Computed values

Calculations on the reaction O-GaMe2* + glycol → O-GaMe(OCH2CH2OH)* + CH4 (co-reactant's ligand exchange; following O-H* + GaMe3 → O-GaMe2* + CH4; the grafted Ga is bonded to one O and one OH of the surface) on α-cristobalite SiO2(101) with 4.9 single silanols per nm² (1.63 nm² cell) with RPBE//r2SCAN+rVV10 (remark: not checked against measurements; includes a rearrangement of the surface) yield an adsorption energy before reaction (negative if bound) of -0.59 eV.